| compound | case | functional | remark | atomic p spin population ρ_p (PAW sphere) [electrons] |
|---|---|---|---|---|
| sapphire (alumina) | Va_Al–C_Al complex, charge +1, spin 3/2, about C1 symmetry, nucleus: O with 4 Al at 1.87 to 2.01 Å, 10.32 Å from the atom with the most spin | HSE | a state with opposed spins is lower; the ground state is unsure | 0.115 |